Relaxed structures from a DFT study of these cases:
- a Ga dangling bond (backed by three N) with added O near the interface of SiO2 on the polar faces of GaN
- a Ga dangling bond (backed by three N) near the interface of SiO2 on the polar faces of GaN

They can include metastable forms and reference structures, such as a clean host or a free molecule. Learned potentials proposed many of the starting structures, and made any amorphous part.

A periodic cell (Ga79H5N75O74Si33, net moment 1 μB), relaxed in r2SCAN:
266
Lattice="11.4786 0 0 -0.4415 11.4701 0 0.483 -0.349 25.1699" pbc="T T T"
N 2.249 8.863 0.418
N 8.42 7.225 0.486
N 4.545 11.119 0.582
N 9.322 4.198 0.685
N 6.203 4.898 0.731
N 3.175 5.749 0.699
N 0.065 6.494 0.697
N 5.372 8.018 0.663
N 1.828 0.466 0.835
N 0.956 3.483 0.834
N 10.656 9.578 0.807
N 7.668 10.355 0.802
N 10.254 1.205 0.894
N 7.138 1.935 0.884
N 4.057 2.742 0.962
Ga 1.827 7.072 1.245
Ga 10.2 7.751 1.238
Ga 4.026 9.353 1.195
Ga 3.666 0.894 1.32
Ga 11.063 4.752 1.341
Ga 7.963 5.457 1.254
Ga 7.151 8.557 1.309
Ga 0.971 10.098 1.309
Ga 6.708 0.119 1.365
Ga 8.914 2.447 1.423
Ga 2.706 4.014 1.427
Ga 4.948 6.217 1.359
Ga 0.507 1.715 1.482
Ga 5.829 3.203 1.516
Ga 9.392 10.9 1.471
N 7.985 5.514 3.247
N 1.83 7.051 3.229
N 10.176 7.786 3.225
N 4.028 9.322 3.198
N 6.683 0.13 3.326
N 3.616 0.897 3.303
N 11.07 4.732 3.297
N 4.92 6.266 3.303
N 7.119 8.546 3.261
N 0.953 10.077 3.266
N 0.514 1.685 3.398
N 8.876 2.454 3.374
N 5.804 3.209 3.429
N 2.699 3.986 3.362
N 9.339 10.854 3.396
Ga 1.849 0.388 3.939
Ga 3.15 5.781 3.935
Ga 0.043 6.532 3.876
Ga 8.431 7.276 3.934
Ga 5.346 8.058 3.917
Ga 2.284 8.82 3.907
Ga 10.666 9.55 3.926
Ga 4.474 11.085 3.943
Ga 10.213 1.182 3.995
Ga 7.118 1.909 4.002
Ga 4.023 2.68 3.982
Ga 0.921 3.483 3.97
Ga 9.297 4.256 3.952
Ga 6.246 5.012 3.985
Ga 7.556 10.321 3.962
N 0.031 6.525 5.843
N 1.826 0.39 5.888
N 10.196 1.176 5.935
N 7.086 1.923 5.94
N 4.016 2.683 5.935
N 0.904 3.462 5.9
N 9.276 4.263 5.904
N 6.219 5.017 5.942
N 3.15 5.762 5.89
N 8.41 7.291 5.9
N 5.344 8.049 5.894
N 2.278 8.82 5.865
N 10.658 9.565 5.875
N 7.531 10.321 5.918
N 4.463 11.089 5.909
Ga 0.508 1.662 6.529
Ga 8.853 2.465 6.521
Ga 2.671 3.97 6.487
Ga 11.059 4.739 6.509
Ga 1.802 7.035 6.465
Ga 10.181 7.795 6.521
Ga 0.941 10.083 6.524
Ga 9.312 10.834 6.504
Ga 6.662 0.137 6.573
Ga 3.577 0.887 6.556
Ga 5.784 3.23 6.568
Ga 7.967 5.531 6.612
Ga 4.9 6.286 6.589
Ga 7.091 8.55 6.604
Ga 4.035 9.312 6.57
N 8.823 2.472 8.444
N 2.628 3.93 8.425
N 11.047 4.707 8.45
N 1.795 7.017 8.394
N 9.302 10.839 8.436
N 6.654 0.155 8.531
N 3.567 0.892 8.521
N 0.509 1.634 8.482
N 5.767 3.259 8.532
N 10.167 7.803 8.467
N 4.036 9.312 8.534
N 0.944 10.081 8.472
N 7.936 5.543 8.586
N 4.869 6.287 8.595
N 7.071 8.552 8.588
Ga 10.162 1.184 8.985
Ga 3.064 5.722 9.046
Ga 0.032 6.512 9.028
Ga 7.085 1.959 9.148
Ga 3.99 2.707 9.053
Ga 0.863 3.421 9.111
Ga 9.276 4.233 9.125
Ga 2.244 8.771 9.096
Ga 10.648 9.592 9.094
Ga 1.814 0.357 9.204
Ga 7.562 10.354 9.162
Ga 4.454 11.1 9.171
Ga 6.177 5.024 9.303
Ga 8.438 7.32 9.253
Ga 5.315 8.059 9.328
N 10.151 1.256 10.864
N 0.035 6.472 10.9
N 3.921 2.833 10.986
N 9.269 4.225 11.046
N 2.267 8.703 10.977
N 10.664 9.661 11.018
N 7.057 1.992 11.099
N 0.877 3.405 11.145
N 7.618 10.417 11.106
N 4.432 11.162 11.154
N 1.852 0.347 11.252
N 8.48 7.355 11.251
Ga 2.622 4.189 11.373
N 6.141 5.044 11.357
N 5.312 8.124 11.385
Ga 11.029 4.763 11.627
Ga 9.431 10.973 11.576
Ga 6.686 0.194 11.73
Ga 3.619 1.051 11.668
Ga 0.388 1.528 11.667
Ga 8.857 2.455 11.687
Ga 10.358 7.855 11.705
Ga 5.687 3.175 11.781
Ga 8.028 5.521 11.827
Ga 3.843 9.41 11.782
Ga 1.539 7.146 11.911
Ga 7.18 8.681 11.928
Ga 0.968 9.87 11.939
Ga 4.931 6.373 12.248
N 2.953 5.826 12.354
O 0.331 8.237 12.915
O 11.035 0.339 13.113
O 4.977 2.15 13.242
O 2.499 9.837 13.29
O 11.208 5.314 13.357
H 2.84 5.628 13.361
O 6.729 -0.013 13.502
O 9.112 2.104 13.455
O 8.523 5.318 13.54
O 7.431 9.054 13.7
O 5.185 6.411 14.059
Si 9.973 0.986 14.233
Si 9.923 5.395 14.325
Si 7.178 10.482 14.421
O 8.625 11.205 14.738
Si 5.095 2.501 14.84
Si 2.726 9.535 14.903
O 6.242 3.661 14.952
O 3.431 8.093 15.009
O 3.596 3.016 15.223
O 9.896 6.752 15.249
O 3.734 10.735 15.215
O 2.995 5.554 15.316
Si 4.201 6.701 15.3
O 10.837 1.659 15.429
O 10.046 4.173 15.365
O 1.092 3.618 15.8
O 6.305 10.388 15.796
O 5.527 1.327 15.86
Si 2.632 4.09 15.954
O 1.497 9.571 15.957
Si 11.037 3.142 16.075
O 7.61 5.765 16.08
Si 4.952 11.203 16.145
Si 6.995 4.258 16.265
Si 8.788 6.865 16.417
O 8.387 8.438 16.629
O 4.949 6.79 16.747
O 8.038 3.175 16.863
O 10.604 9.898 16.89
Si 0.656 9.594 17.348
O 5.83 4.425 17.391
O 2.941 4.156 17.509
Si 9.137 9.581 17.516
O 10.553 3.112 17.635
O 4.498 10.857 17.645
O 8.217 10.896 17.786
O 9.361 6.411 17.872
Si 5.496 5.889 18.005
Si 9.004 3.095 18.175
O 0.741 8.191 18.197
O 1.197 10.783 18.341
O 6.848 6.392 18.769
Si 2.944 4.875 18.941
O 8.748 1.741 18.999
O 9.468 9.051 19.019
Si 8.181 0.242 19.129
O 1.652 5.832 19.087
O 4.302 5.757 19.084
Si 8.392 5.932 19.087
Si 5.073 -0.164 19.187
O 8.604 4.323 19.167
O 6.604 0.277 19.369
O 4.174 1.169 19.4
Si 1.163 7.313 19.513
Si 1.362 -0.168 19.869
O 2.959 3.651 19.963
O 1.735 1.383 20.134
O 4.198 10.023 20.099
O 2.429 8.041 20.2
O 10.852 11.043 20.205
Si 3.192 2.099 20.301
Si 9.626 10.008 20.327
O 8.329 10.952 20.44
O 8.825 6.602 20.481
O 11.429 7.089 20.596
Si 2.974 9.369 20.945
O 1.785 10.463 20.942
Si 9.995 7.333 21.318
O 9.805 8.931 21.498
O 3.891 2.219 21.747
O 5.313 0.056 22.333
O 3.24 8.943 22.495
Si 4.798 1.483 22.841
O 9.767 6.755 22.855
O 5.74 8.958 23.381
O 4.891 4.466 23.493
O 11.058 4.546 23.54
O 2.298 5.062 23.536
O 1.091 7.647 23.479
O 6.019 2.239 23.602
O 9.717 2.227 23.605
O 8.338 4.431 23.602
O 6.987 6.579 23.619
O 1.084 1.208 23.718
O 8.347 8.647 23.742
O 7.755 -0.241 23.773
O 4.275 6.905 23.774
Si 2.242 8.713 23.77
O 1.58 10.208 23.835
Ga 5.571 10.693 23.764
O 9.885 10.673 23.805
Ga 0.722 5.898 23.909
Si 8.549 7.064 23.899
O 3.67 1.012 23.978
Si 9.754 3.767 24.03
Ga 6.579 4.016 23.956
Ga 10.815 0.911 24.091
Si 3.749 5.388 24.069
Si 5.732 7.555 24.058
Si 2.261 0.279 24.247
Si 8.416 10.175 24.2
H 7.586 1.56 25.028
H 1.45 3.081 24.98
H 11.085 9.351 24.96
H 4.627 2.434 25.119

A periodic cell (Ga79H5N75O74Si33, net moment 1 μB), relaxed in r2SCAN:
266
Lattice="11.4786 0 0 -0.4415 11.4701 0 0.483 -0.349 25.1699" pbc="T T T"
N 2.29 8.875 0.444
N 8.449 7.233 0.506
N 4.584 11.138 0.608
N 9.367 4.212 0.704
N 6.235 4.91 0.749
N 3.21 5.762 0.725
N 0.105 6.508 0.722
N 5.399 8.036 0.695
N 10.7 9.593 0.828
N 7.711 10.375 0.835
N 1.879 0.489 0.852
N 10.302 1.216 0.909
N 7.182 1.953 0.899
N 0.998 3.499 0.853
N 4.098 2.753 0.969
Ga 4.062 9.374 1.226
Ga 8 5.464 1.268
Ga 1.867 7.09 1.272
Ga 10.241 7.765 1.255
Ga 7.186 8.573 1.329
Ga 1.018 10.119 1.325
Ga 6.75 0.138 1.384
Ga 3.711 0.913 1.351
Ga 8.962 2.46 1.436
Ga 2.751 4.026 1.445
Ga 11.108 4.768 1.367
Ga 4.985 6.23 1.383
Ga 0.552 1.734 1.5
Ga 5.868 3.217 1.532
Ga 9.44 10.916 1.492
N 10.237 7.807 3.246
N 4.08 9.347 3.229
N 6.739 0.151 3.345
N 3.671 0.925 3.333
N 11.132 4.755 3.325
N 8.042 5.53 3.26
N 4.972 6.288 3.325
N 1.885 7.077 3.255
N 7.174 8.566 3.283
N 1.012 10.101 3.286
N 0.572 1.71 3.419
N 8.935 2.471 3.387
N 5.855 3.227 3.446
N 2.756 4.012 3.377
N 9.401 10.876 3.416
Ga 0.107 6.556 3.907
Ga 8.492 7.294 3.941
Ga 5.402 8.079 3.938
Ga 2.337 8.844 3.938
Ga 10.729 9.573 3.946
Ga 1.904 0.411 3.961
Ga 10.274 1.203 4.016
Ga 7.175 1.931 4.011
Ga 4.072 2.713 4.011
Ga 0.989 3.507 3.999
Ga 9.357 4.274 3.963
Ga 6.302 5.032 3.995
Ga 3.202 5.805 3.961
Ga 7.62 10.344 3.974
Ga 4.532 11.111 3.964
N 1.892 0.416 5.912
N 7.157 1.946 5.947
N 0.992 3.495 5.93
N 9.35 4.281 5.913
N 6.289 5.041 5.948
N 3.214 5.801 5.911
N 0.115 6.556 5.88
N 8.492 7.312 5.904
N 5.415 8.076 5.918
N 2.342 8.853 5.902
N 10.737 9.594 5.899
N 7.617 10.35 5.93
N 4.533 11.12 5.931
N 10.272 1.199 5.958
N 4.069 2.732 5.963
Ga 8.923 2.484 6.531
Ga 11.132 4.761 6.519
Ga 1.888 7.068 6.527
Ga 10.258 7.826 6.534
Ga 9.397 10.857 6.534
Ga 6.743 0.161 6.577
Ga 3.644 0.93 6.561
Ga 0.582 1.7 6.551
Ga 5.851 3.251 6.57
Ga 2.742 4.033 6.569
Ga 8.042 5.551 6.606
Ga 4.964 6.302 6.605
Ga 7.179 8.575 6.59
Ga 4.103 9.342 6.583
Ga 1.011 10.117 6.561
N 6.752 0.17 8.536
N 3.645 0.947 8.514
N 0.596 1.69 8.5
N 8.902 2.483 8.454
N 5.847 3.268 8.52
N 2.716 4.058 8.515
N 11.126 4.733 8.453
N 1.896 7.075 8.47
N 10.256 7.843 8.485
N 1.023 10.136 8.531
N 9.41 10.855 8.477
N 8.028 5.56 8.574
N 4.956 6.299 8.587
N 7.193 8.579 8.565
N 4.119 9.345 8.562
Ga 10.254 1.213 9.004
Ga 0.11 6.533 9.002
Ga 7.159 1.978 9.149
Ga 4.051 2.774 9.078
Ga 9.36 4.244 9.119
Ga 2.322 8.838 9.139
Ga 4.537 11.166 9.139
Ga 1.906 0.438 9.215
Ga 0.969 3.478 9.159
Ga 3.174 5.814 9.241
Ga 8.533 7.327 9.244
Ga 5.452 8.058 9.232
Ga 10.742 9.608 9.161
Ga 7.662 10.374 9.176
Ga 6.268 5.023 9.265
N 10.218 1.239 10.881
N 0.109 6.479 10.871
N 3.997 2.828 10.962
N 9.338 4.215 11.037
N 7.118 1.983 11.105
N 0.917 3.42 11.137
N 2.352 8.846 11.105
N 10.803 9.62 11.143
N 7.728 10.4 11.126
N 4.524 11.182 11.123
N 3.131 5.846 11.23
N 8.583 7.335 11.247
N 1.944 0.459 11.268
N 6.234 5.012 11.285
N 5.475 8.079 11.257
Ga 4.119 9.373 11.505
Ga 11.097 4.766 11.607
Ga 9.524 10.968 11.646
Ga 6.787 0.187 11.727
Ga 3.753 1.103 11.746
Ga 0.434 1.602 11.671
Ga 8.913 2.451 11.691
Ga 5.73 3.166 11.746
Ga 1.728 7.101 11.727
Ga 10.452 7.79 11.718
Ga 2.673 4.007 11.82
Ga 8.072 5.497 11.786
Ga 7.282 8.646 11.907
Ga 1.074 10.117 11.897
Ga 4.905 6.298 11.988
O 0.43 7.684 13.091
O 10.983 0.326 13.156
O 4.876 2.036 13.203
H 2.645 3.854 13.335
O 11.102 5.345 13.335
O 6.652 -0.144 13.47
O 9.002 2.009 13.454
O 8.424 5.231 13.52
O 7.371 8.935 13.701
O 1.471 9.865 13.652
O 4.843 6.263 13.812
Si 9.866 0.909 14.256
Si 9.817 5.355 14.309
Si 7.084 10.363 14.417
O 3.1 7.974 14.663
O 8.527 11.1 14.721
Si 4.959 2.398 14.812
O 6.116 3.559 14.867
Si 2.393 9.424 14.893
O 3.599 10.517 14.942
Si 3.909 6.617 15.082
O 9.771 6.718 15.216
O 3.507 2.91 15.307
O 9.956 4.119 15.319
O 2.77 5.458 15.288
O 10.638 1.573 15.509
O 5.371 1.154 15.745
O 6.141 10.248 15.747
O 0.95 3.459 15.772
Si 2.472 3.995 15.926
O 7.448 5.776 15.969
Si 4.737 11.029 15.984
Si 10.887 3.073 16.089
Si 6.828 4.264 16.154
O 1.596 9.411 16.283
Si 8.638 6.854 16.358
O 4.736 6.805 16.504
O 8.303 8.442 16.578
O 7.87 3.211 16.795
O 10.572 9.83 16.854
O 5.621 4.461 17.227
O 2.691 4.098 17.498
Si 0.56 9.519 17.498
Si 9.083 9.577 17.455
O 4.188 10.74 17.477
O 10.357 3.116 17.638
O 8.178 10.91 17.672
Si 5.286 5.943 17.804
O 9.172 6.379 17.818
Si 8.791 3.108 18.133
O 0.558 8.118 18.329
O 1.017 10.737 18.488
O 6.641 6.423 18.609
O 8.481 1.743 18.921
Si 2.802 4.839 18.907
O 4.106 5.812 18.899
Si 4.87 -0.261 19.011
Si 8.016 0.204 18.993
Si 8.165 5.939 19.017
O 9.4 9.097 18.978
O 6.431 0.097 19.11
O 8.357 4.327 19.125
O 1.498 5.747 19.195
O 4.048 1.113 19.284
Si 1.014 7.232 19.611
O 2.962 3.618 19.931
Si 1.227 -0.183 20.006
O 4.003 9.984 20.005
O 1.682 1.356 20.235
Si 3.16 2.059 20.267
O 2.276 7.972 20.294
Si 9.472 10.03 20.312
O 8.157 10.959 20.333
O 8.611 6.617 20.41
O 10.707 11.071 20.357
O 11.252 7.028 20.653
Si 2.855 9.33 20.957
O 1.654 10.411 21.046
Si 9.79 7.313 21.278
O 9.577 8.911 21.456
O 3.954 2.171 21.667
O 5.347 0.033 22.332
O 3.242 8.935 22.491
Si 4.833 1.472 22.806
O 9.64 6.726 22.808
O 5.738 8.968 23.412
O 4.905 4.469 23.518
O 11.058 4.6 23.547
O 1.104 7.667 23.519
O 6.046 2.241 23.57
O 9.772 2.242 23.622
O 8.351 4.419 23.635
O 2.318 5.06 23.567
O 1.119 1.212 23.734
O 6.97 6.577 23.66
O 7.785 -0.232 23.801
O 4.276 6.917 23.805
Si 2.274 8.718 23.793
O 8.339 8.653 23.801
Ga 5.599 10.706 23.783
O 9.913 10.672 23.82
Ga 0.752 5.914 23.93
Si 8.525 7.066 23.93
O 1.628 10.218 23.877
O 3.702 1.038 23.956
Si 9.782 3.782 24.049
Ga 6.594 4.01 23.968
Ga 10.854 0.912 24.104
Si 3.768 5.394 24.098
Si 5.73 7.569 24.093
Si 8.446 10.184 24.232
Si 2.307 0.296 24.261
H 7.633 1.574 25.042
H 1.493 3.101 24.999
H 11.13 9.364 24.981
H 4.658 2.431 25.124

A periodic cell (Ga79H5N75O74Si33, charge +1), relaxed in HSE06:
266
Lattice="11.4786 0 0 -0.4415 11.4701 0 0.483 -0.349 25.1699" pbc="T T T"
N 2.319 8.912 0.447
N 8.475 7.273 0.527
N 4.617 11.181 0.616
N 9.4 4.25 0.716
N 6.265 4.948 0.749
N 3.241 5.8 0.733
N 0.134 6.543 0.74
N 5.43 8.08 0.704
N 10.734 9.633 0.84
N 1.915 0.525 0.86
N 10.336 1.254 0.919
N 7.218 1.994 0.903
N 1.032 3.538 0.864
N 7.745 10.416 0.856
N 4.134 2.792 0.971
Ga 4.093 9.417 1.219
Ga 8.03 5.498 1.268
Ga 1.898 7.129 1.268
Ga 10.275 7.805 1.26
Ga 7.218 8.614 1.334
Ga 1.053 10.156 1.324
Ga 6.783 0.181 1.383
Ga 3.746 0.953 1.35
Ga 8.999 2.499 1.438
Ga 2.786 4.064 1.445
Ga 11.141 4.804 1.375
Ga 5.019 6.269 1.375
Ga 0.587 1.773 1.498
Ga 5.903 3.257 1.527
Ga 9.478 10.956 1.498
N 4.12 9.393 3.228
N 6.783 0.199 3.348
N 3.71 0.971 3.336
N 11.173 4.801 3.337
N 8.085 5.573 3.265
N 5.014 6.332 3.321
N 1.925 7.125 3.255
N 10.277 7.854 3.255
N 7.217 8.611 3.288
N 1.051 10.147 3.292
N 0.612 1.759 3.424
N 8.98 2.517 3.393
N 5.9 3.271 3.443
N 2.795 4.059 3.382
N 9.445 10.923 3.425
Ga 3.244 5.856 3.947
Ga 0.149 6.603 3.899
Ga 8.534 7.337 3.937
Ga 5.443 8.124 3.921
Ga 2.379 8.889 3.927
Ga 10.768 9.618 3.944
Ga 4.576 11.157 3.948
Ga 1.942 0.46 3.952
Ga 10.317 1.251 4.013
Ga 7.222 1.979 4.005
Ga 4.118 2.763 3.994
Ga 1.029 3.554 3.999
Ga 9.399 4.318 3.964
Ga 6.344 5.077 3.983
Ga 7.663 10.391 3.965
N 1.934 0.475 5.913
N 7.217 2.001 5.946
N 4.124 2.788 5.949
N 1.036 3.553 5.942
N 9.403 4.327 5.923
N 6.34 5.091 5.939
N 3.262 5.862 5.902
N 0.164 6.612 5.88
N 8.543 7.358 5.908
N 5.466 8.128 5.902
N 2.39 8.904 5.899
N 10.779 9.643 5.907
N 7.669 10.402 5.925
N 4.585 11.175 5.919
N 10.323 1.252 5.965
Ga 3.698 0.989 6.521
Ga 0.625 1.758 6.546
Ga 8.979 2.533 6.54
Ga 2.801 4.091 6.535
Ga 11.178 4.828 6.516
Ga 1.934 7.12 6.516
Ga 10.306 7.871 6.527
Ga 1.059 10.169 6.531
Ga 9.442 10.915 6.525
Ga 6.798 0.215 6.552
Ga 5.907 3.303 6.552
Ga 8.091 5.593 6.595
Ga 5.018 6.355 6.577
Ga 7.227 8.627 6.565
Ga 4.158 9.395 6.551
N 6.817 0.229 8.509
N 3.702 1.014 8.478
N 0.647 1.765 8.528
N 8.973 2.529 8.478
N 5.911 3.32 8.509
N 2.79 4.129 8.482
N 11.174 4.825 8.463
N 1.948 7.137 8.473
N 10.306 7.891 8.494
N 7.243 8.635 8.543
N 4.183 9.404 8.532
N 1.075 10.192 8.515
N 9.46 10.922 8.479
N 8.084 5.597 8.571
N 5.022 6.356 8.562
Ga 10.307 1.259 9.04
Ga 4.113 2.838 9.041
Ga 0.172 6.608 9.033
Ga 1.98 0.492 9.133
Ga 7.217 2.026 9.14
Ga 1.042 3.593 9.096
Ga 9.42 4.294 9.133
Ga 2.397 8.906 9.091
Ga 10.784 9.668 9.113
Ga 4.6 11.232 9.08
Ga 6.32 5.076 9.247
Ga 3.25 5.879 9.203
Ga 8.559 7.37 9.2
Ga 5.506 8.11 9.203
Ga 7.706 10.425 9.159
N 4.056 2.895 10.927
N 0.192 6.603 10.947
N 10.334 1.27 10.96
N 4.579 11.272 11.034
N 7.183 2.027 11.102
N 1.006 3.58 11.074
N 9.415 4.251 11.06
N 2.447 8.957 11.064
N 10.846 9.658 11.1
N 7.769 10.446 11.103
N 3.213 5.929 11.188
N 8.597 7.37 11.21
N 5.521 8.132 11.236
N 2.011 0.524 11.284
N 6.282 5.064 11.273
Ga 0.589 1.781 11.424
Ga 4.226 9.479 11.453
Ga 10.417 7.859 11.577
Ga 6.833 0.231 11.719
Ga 3.836 1.17 11.705
Ga 8.978 2.479 11.73
Ga 5.791 3.216 11.707
Ga 11.152 4.86 11.65
Ga 1.861 7.206 11.681
Ga 1.106 10.173 11.738
Ga 9.541 10.98 11.699
Ga 2.768 4.103 11.781
Ga 8.117 5.526 11.783
Ga 7.31 8.699 11.888
Ga 4.965 6.356 11.99
O 4.893 2.034 13.156
O 0.873 7.999 13.205
H 2.726 3.926 13.296
O 5.996 11.07 13.349
O 10.664 -0.127 13.361
O 8.899 1.836 13.422
O 11.065 5.462 13.355
O 8.406 5.23 13.519
O 1.381 9.318 13.549
O 7.407 8.894 13.69
O 4.782 6.281 13.812
Si 9.665 0.73 14.327
Si 9.792 5.325 14.33
Si 6.89 10.248 14.417
Si 4.901 2.32 14.781
O 6.046 3.47 14.924
O 3.292 10.477 14.909
O 8.138 11.153 14.936
O 3.089 7.86 14.951
Si 2.289 9.221 15.023
O 9.944 4.008 15.232
Si 3.914 6.467 15.159
O 3.432 2.778 15.264
O 2.767 5.312 15.288
O 9.714 6.622 15.317
O 10.536 1.455 15.484
O 5.278 1.012 15.633
O 5.826 10.013 15.636
O 0.899 3.321 15.743
Si 2.414 3.858 15.922
Si 4.525 10.926 15.926
Si 10.824 2.949 16.047
O 7.398 5.62 16.025
Si 6.785 4.116 16.224
O 1.318 9.355 16.25
Si 8.552 6.721 16.429
O 4.748 6.579 16.569
O 8.139 8.288 16.627
O 7.853 3.061 16.796
O 10.36 9.745 16.871
O 5.612 4.262 17.335
O 4.016 10.702 17.436
O 2.633 3.967 17.491
Si 0.34 9.464 17.526
Si 8.882 9.454 17.484
O 10.318 3.009 17.603
O 7.932 10.744 17.692
Si 5.25 5.74 17.899
O 9.099 6.269 17.884
Si 8.769 2.965 18.139
O 0.434 8.07 18.346
O 0.817 10.697 18.473
O 6.586 6.236 18.713
O 8.451 1.594 18.908
Si 2.683 4.723 18.9
O 4.033 5.628 18.948
Si 7.859 0.101 19.003
O 9.254 9.004 18.998
Si 4.272 11.184 18.973
O 6.267 0.093 19.089
O 8.344 4.173 19.144
O 1.401 5.685 19.103
Si 8.126 5.782 19.087
O 3.88 1.078 19.231
Si 0.941 7.154 19.589
O 2.719 3.517 19.947
O 3.848 9.968 19.968
Si 0.624 11.183 20.025
O 2.245 7.853 20.236
O 1.583 1.212 20.334
Si 3.028 1.978 20.284
Si 9.319 9.947 20.322
O 7.979 10.84 20.342
O 10.537 11.008 20.36
O 8.592 6.456 20.473
O 11.213 6.967 20.667
Si 2.746 9.234 20.912
O 1.458 10.207 20.996
Si 9.75 7.235 21.296
O 9.476 8.824 21.449
O 3.921 2.134 21.619
O 5.352 0.06 22.342
O 3.197 8.886 22.434
Si 4.832 1.505 22.779
O 9.645 6.726 22.851
O 5.729 9.009 23.424
O 6.044 2.295 23.516
O 4.932 4.529 23.517
O 9.802 2.274 23.643
O 11.087 4.626 23.564
O 2.345 5.112 23.579
O 1.094 7.711 23.569
O 8.375 4.44 23.656
O 6.987 6.615 23.679
O 7.812 -0.201 23.825
O 1.145 1.233 23.754
O 4.294 6.966 23.828
Si 2.292 8.738 23.789
O 8.345 8.685 23.834
O 9.935 10.698 23.84
Ga 5.628 10.751 23.782
Ga 0.773 5.946 23.944
O 1.713 10.262 23.867
O 3.724 1.102 23.961
Ga 6.613 4.043 23.953
Si 8.538 7.1 23.96
Ga 10.88 0.939 24.109
Si 9.809 3.814 24.06
Si 3.795 5.441 24.105
Si 5.752 7.612 24.104
Si 2.346 0.336 24.271
Si 8.471 10.216 24.256
H 7.682 1.61 25.049
H 1.524 3.141 25.012
H 11.16 9.4 24.994
H 4.685 2.461 25.125
